DFT results

Formula & System & Method & Remark & Result \\
\hline
unimolecular gas-phase decomposition of Fe(C2H4)(CO)3 to Fe(CO)3 + C2H4 & - & B2GP-PLYP-D3(BJ)//ωB97X-D3(BJ) & not checked against measurements; a ground state's spin is unsure; spin-contaminated & bond cleavage energy at 0 K 0.85 eV \\
4H-SiC & Ir_Si defect, 4H, hexagonal Si site, charge state +1 & DFT (PBEsol) & from a small supercell, whose images affect the defect strongly; the force constants are rough & minimum principal value of the onsite force-constant tensor Φii of the iridium atom 22.6 eV/Å²; Ir self-force constant in the principal direction of intermediate stiffness 22.6 eV/Å²; maximum principal value of the onsite force-constant tensor Φii of the iridium atom 23.1 eV/Å² \\
a free-standing (-111) film of 5 cation layers cut from monoclinic (P21/c) Hf0.5Zr0.5O2 & Hf and Zr in alternate planes, with 1 HF taken up on each face per 44 Å² cell & r²SCAN+rVV10 & not checked against measurements; sensitive to the arrangement of H; the k-mesh can miss a band edge & surface ionization potential on the side where the vacuum level lies higher 6.90 eV; E_vac − E_VBM at the surface with the lower E_vac 6.82 eV; electron affinity referenced to the higher of the slab's two vacuum levels 2.47 eV; electron affinity of the surface with the lower vacuum level 2.39 eV; calculated bandgap (counting any surface states) 4.42 eV \\
amorphous HfO2 surface with an OH density of 6.7 nm⁻² & reaction O-H* + MoO2Cl2 → O-MoO2Cl* + HCl, 1.19 nm² slab cell, gas phase at 10 Pa & transition-state theory on ωB97M-V//r²SCAN+rVV10 & r2SCAN+rVV10 missed its lab check on sticking probabilities; a lower path may exist; one patch of a glass that a learned potential made; with estimated vibrations & Arrhenius activation energy for reaction from the adsorbed state (250 °C) 0.70 eV; log10 k_fwd (k_fwd in s⁻¹, adsorbed reactant) at 250 °C 6.6; log10 of the rate constant of the reverse reaction in s⁻¹ at 250 °C 11.1; log10 of the fraction of impinging molecules that react at 250 °C 0.0 \\
tin-doped ZrO2 in the polar Pca2_1 phase, Sn on 12.5% of cation sites & fully relaxed, one Zr28Sn4O64 special quasirandom structure (SQS), single-domain, x_1 along the long axis and x_3 along P, with P referenced to fluorite & DFT (PBEsol) & not checked against measurements & piezoelectric modulus d33 -4.4 pm/V; piezoelectric modulus d31 -9.1 pm/V; piezoelectric modulus d32 -2.2 pm/V; piezoelectric modulus d15 -5.8 pm/V; piezoelectric modulus d24 6.4 pm/V; d33,f with in-plane substrate clamping, along c -6.86 pm/V \\
the reaction C2H4* + O* → CH2CH* + OH* on Pt(111) & - & rev-vdW-DF2 & this method missed its lab check & Ea relative to separately adsorbed reactants 1.39 eV \\
SiH4 adsorbed on Ni-terminated δ-Ni2Si(100) (axes b < a < c) precovered with 1.9 (EtCp) per nm² & in-plane cell area 1.57 nm² & rev-vdW-DF2 & this method missed its lab check on clean surfaces; it may split as it lands & E_ads (negative if bound) -1.33 eV \\
one H2 molecule on free-standing monolayer 1H-MoS2 with two S vacancies, one in each face and as close as they can be & - & RPBE-D3(0) on r²SCAN+rVV10 geometries & r2SCAN+rVV10 missed its lab check on the few such cases measured; the molecule can also react with the sheet & energy of the physisorbed state relative to the separated adsorbate and surface -0.084 eV \\